Simulation summary

MnPd5 [C2/m] by BLYP (remark: not the ground state) => D(E) averaged from about 0.4 eV below to about 0.4 eV above EF 1.181 states/eV per atom, spin polarization near EF 15.57 %, largest single-site spin moment (m_max) 3.901 Bohr magnetons
Hf₆RuAl₂ [No. 189], Ru_Al×, 27-atom host supercell by r2SCAN => D(E) averaged from about 0.4 eV below to about 0.4 eV above EF 0.917 states/eV per atom
Mg4TeSeCl4 [C2/m] by r²SCAN+D3(BJ) => formation energy -1.7 eV/atom
Fe2PdNi6 [C2/m], (001) surface, 21.4 Å film by LDA => total magnetic moment per atom 1.1 Bohr magnetons per atom
beta-Ti3Au [Pm-3n], Pb substituting for Ti, 1 in 24 by HSE06 => D(E) averaged from about 0.4 eV below to about 0.4 eV above EF 0.657 states/eV per atom
LaZrSbO6 [P312], (11-20) surface, 8.1 Å film by HSE06 => EA 3.4 eV
HfS₂ [No. 166], nanosheet, thickness 1 layer by G0W0+BSE => Eb^exc of the direct-exciton ground state 0.673 eV
Ca₂SnSe₄ [No. 55], Br_Se (next to 4 Ca and 1 Sn), 1-in-16 replacement by HSE06 => substitution energy -0.4 eV